Calculated properties

## hydroxylated α-cristobalite SiO2(101) (single silanols, 4.9 OH/nm²), Cl atom (bonded to Sn; 1.4 Å above the adsorbate-free surface's top heavy atom; one of 3 alike) of intact adsorbed SnCl4, coverage 0.61 per nm²
PBEsol ΔSCF on r²SCAN+rVV10 geometries results
remark: its lab check passed, but had no case like this
core-level Cl 2p3/2 binding energy (from the vacuum level of the adsorbate-free surface, calibrated to one measured line): 205.17 eV